DSH gives Sc5Ga3N8 in C222 a calculated minimum vertical band gap of 2.390 eV.

r2SCAN+D3(BJ) gives Mg2SOCl2 in C2 a calculated minimum vertical band gap of 3.235 eV.

DFT-PBEsol predicts that Mg3Cd2HgSe6 in P3m1, #156 (at 4 GPa) has a calculated minimum vertical band gap of 0.886 eV.

DFT (LDA) gives Pb2CdBr6 in P-31m, #162 (-1% [11-20] uniaxial strain) a calculated minimum vertical band gap of 2.555 eV.

DFT-HSE06 predicts that Cd2SnO4 in C2/m has a calculated minimum vertical band gap of 1.976 eV.

HSEsol gives Ag2CdZn3Ga2S8 in P1, #1 (+3% [010] uniaxial strain) a calculated minimum vertical band gap of 2.490 eV.

SCAN predicts that LaY3Ge2Mo2O16 in C2, #5 (+3% biaxial (010) strain at constant perpendicular cell length) has a calculated minimum vertical band gap of 2.520 eV.

DFT-HSE06 predicts that InAl5As4P2 in P3m1, #156 has a calculated minimum vertical band gap of 2.492 eV and a 50th-percentile optical transition energy of 5.425 eV.